Computed values

Within DFT (r2SCAN), orthorhombic Ni8GeSi2 (Immm) is found to have an average Ni Bader charge of -0.15 e, an average Ge Bader charge of 0.17 e and an average Si Bader charge of 0.50 e.

triclinic C15H21N2P (P-1) was studied in r2SCAN+rVV10, where its average C Bader charge equals -0.12 e, its average H Bader charge equals 0.09 e, its average P Bader charge equals 3.10 e and its average N Bader charge equals -1.56 e.

Within DFT (r2SCAN), monoclinic KCd2P3O10 (P21/m) is found to have an average K Bader charge of 0.90 e, an average Cd Bader charge of 1.46 e, an average P Bader charge of 3.87 e and an average O Bader charge of -1.54 e.

rhombohedral GeNb2O6 (R3) was studied in DFT (r2SCAN), where its average Ge Bader charge equals 1.38 e, its average Nb Bader charge equals 2.87 e and its average O Bader charge equals -1.19 e.

triclinic Na2AgCeBr8 (P-1) was studied in r2SCAN+rVV10, where its average Na Bader charge equals 0.87 e, its average Ag Bader charge equals 0.66 e, its average Ce Bader charge equals 2.05 e and its average Br Bader charge equals -0.56 e.

Within r2SCAN+rVV10, monoclinic LaSb3 (C2/m) is found to have an average La Bader charge of 1.51 e and an average Sb Bader charge of -0.50 e.

orthorhombic Y2Ni3Ga5 (Ibam) was studied in DFT (r2SCAN), where its average Y Bader charge equals 1.69 e, its average Ni Bader charge equals -0.66 e and its average Ga Bader charge equals -0.28 e.

Within r2SCAN+U+rVV10, orthorhombic K2Cu2Cl5 (Ima2) is found to have an average K Bader charge of 0.87 e, an average Cu Bader charge of 0.82 e and an average Cl Bader charge of -0.67 e.

antiperovskite Mg3SbN was studied in DFT (r2SCAN), where its average Mg Bader charge equals 1.66 e, its average Sb Bader charge equals -2.47 e and its average N Bader charge equals -2.52 e.

orthorhombic Cu2PdGe (Fmmm) was studied in DFT (r2SCAN), where its average Cu Bader charge equals 0.13 e, its average Pd Bader charge equals -0.40 e and its average Ge Bader charge equals 0.15 e.

Within r2SCAN+rVV10, orthorhombic AlSbO3 (P212121) is found to have an average Al Bader charge of 2.57 e, an average Sb Bader charge of 1.98 e and an average O Bader charge of -1.52 e.

monoclinic MnRhPd6 (C2/m) was studied in DFT (r2SCAN), where its average Mn Bader charge equals 0.97 e, its average Rh Bader charge equals 0.12 e and its average Pd Bader charge equals -0.18 e.

Within DFT (r2SCAN), triclinic RuMo2Se4 (P-1) is found to have an average Ru Bader charge of 0.21 e, an average Mo Bader charge of 1.01 e and an average Se Bader charge of -0.56 e.

Within r2SCAN+rVV10, orthorhombic In3AsSe2S (Pmn21) is found to have an average In Bader charge of 1.07 e, an average As Bader charge of -0.85 e, an average Se Bader charge of -0.73 e and an average S Bader charge of -0.91 e.

Within DFT (r2SCAN), rhombohedral LaNiRu2Ga4 (R-3m) is found to have an average La Bader charge of 1.46 e, an average Ni Bader charge of -0.16 e, an average Ru Bader charge of -0.88 e and an average Ga Bader charge of 0.12 e.

tetragonal Pd8Au (I4/mmm) was studied in DFT (r2SCAN), where its average Pd Bader charge equals 0.02 e and its average Au Bader charge equals -0.16 e.

Within DFT (r2SCAN), tetragonal SrLa2SnC (P4/mmm) is found to have an average Sr Bader charge of 1.32 e, an average La Bader charge of 1.41 e, an average Sn Bader charge of -2.13 e and an average C Bader charge of -2.01 e.

Within DFT (r2SCAN), cubic ordered Zr3In0.5Ga0.5 (Pm-3) is found to have an average Zr Bader charge of 0.54 e, an average In Bader charge of -1.61 e and an average Ga Bader charge of -1.62 e.

tetragonal Mn4NiAl5 (P4/mmm) was studied in DFT (r2SCAN), where its average Mn Bader charge equals -0.52 e, its average Ni Bader charge equals -2.01 e and its average Al Bader charge equals 0.82 e.

Within DFT (r2SCAN), monoclinic CaTaO2N (P21/c) is found to have an average Ca Bader charge of 1.57 e, an average Ta Bader charge of 2.86 e, an average O Bader charge of -1.36 e and an average N Bader charge of -1.70 e.

Y4RuBi (C2/c) was studied in DFT (r2SCAN), where its average Y Bader charge equals 1.22 e, its average Ru Bader charge equals -2.80 e and its average Bi Bader charge equals -2.06 e.

RbTlHg2Br8 (P-1) was studied in r2SCAN+rVV10, where its average Rb Bader charge equals 0.87 e, its average Tl Bader charge equals 1.14 e, its average Hg Bader charge equals 0.73 e and its average Br Bader charge equals -0.43 e.

Within r2SCAN+rVV10, SrCaAg2Cl6 (R3) is found to have an average Ag Bader charge of 0.61 e, an average Sr Bader charge of 1.64 e, an average Ca Bader charge of 1.61 e and an average Cl Bader charge of -0.74 e.

Within DFT (r2SCAN), monoclinic Ti2MoC2 (C2/m) is found to have an average Ti Bader charge of 1.60 e, an average Mo Bader charge of 0.47 e and an average C Bader charge of -1.84 e.

tetragonal Mg7Sn (I4/mmm) was studied in DFT (r2SCAN), where its average Mg Bader charge equals 0.49 e and its average Sn Bader charge equals -3.40 e.

Within DFT (r2SCAN), tetragonal Sc6MgHf (P4/mmm) is found to have an average Sc Bader charge of 0.62 e, an average Mg Bader charge of -0.85 e and an average Hf Bader charge of -2.90 e.

Within DFT (r2SCAN), orthorhombic Sr3Au4In4 (Immm) is found to have an average Sr Bader charge of 1.40 e, an average Au Bader charge of -1.25 e and an average In Bader charge of 0.20 e.

monoclinic K5NbO5 (C2/c) was studied in DFT (r2SCAN), where its average K Bader charge equals 0.82 e, its average Nb Bader charge equals 2.70 e and its average O Bader charge equals -1.36 e.

Within r2SCAN+rVV10, Rb2PdBrCl3 (Amm2) is found to have an average Rb Bader charge of 0.86 e, an average Pd Bader charge of 0.59 e, an average Br Bader charge of -0.51 e and an average Cl Bader charge of -0.60 e.

Within DFT (r2SCAN), hexagonal MgHf4InN2 (P-6m2) is found to have an average Mg Bader charge of 1.34 e, an average Hf Bader charge of 0.91 e, an average In Bader charge of -0.91 e and an average N Bader charge of -2.03 e.

Within r2SCAN+rVV10, triclinic C9H8ClNO3 (P-1) is found to have an average C Bader charge of 0.32 e, an average H Bader charge of 0.15 e, an average O Bader charge of -1.07 e, an average N Bader charge of -0.63 e and an average Cl Bader charge of -0.22 e.

orthorhombic BiPdTe (Pmn21) was studied in r2SCAN+rVV10, where its average Bi Bader charge equals 0.51 e, its average Pd Bader charge equals -0.35 e and its average Te Bader charge equals -0.16 e.